Calculations on Pd2AuF8 [No. 12] with r2SCAN yield a shortest Pd–F bond length of 1.89 Å and a shortest Au–F bond length of 2.10 Å. Calculations on Ba2ZnSe3 [No. 62] with r²SCAN+rVV10 yield a B0 of 42 GPa. With r2SCAN, we obtain for quaternary Heusler MnFeCoSi a volume per atom of 11 Å³ per atom. With r²SCAN+U+rVV10, we obtain for Li2TlMnBr6 [No. 148] a shortest Li–Br bond length of 2.55 Å, a shortest Mn–Br bond length of 2.61 Å and a shortest Tl–Br bond length of 2.79 Å. With r²SCAN+rVV10, we obtain for ReIn2H5 [No. 107] a calculated E_gap of 1.3 eV. With r²SCAN+rVV10, we obtain for NbSe2ICl [No. 2] a ⟨V_Bader⟩(Nb) of 13.3 Å^3, a ⟨V_Bader⟩(Se) of 26.8 Å^3, a ⟨V_Bader⟩(I) of 40.4 Å^3 and a ⟨V_Bader⟩(Cl) of 26.5 Å^3. Calculations on La2Pt7Ga12 [No. 174] with r2SCAN yield a N(EF) of 0.23 per eV per atom. With r²SCAN + SOC, we obtain for RaH2SiP4O14 [P-1] a SOC-induced valence-band spin splitting of 0.00 meV, a k-linear spin-splitting coefficient of the valence band of 0.00 eV Å, a conduction band spin-splitting energy of 0.00 meV and a CB spin-splitting coefficient α of 0.00 eV Å.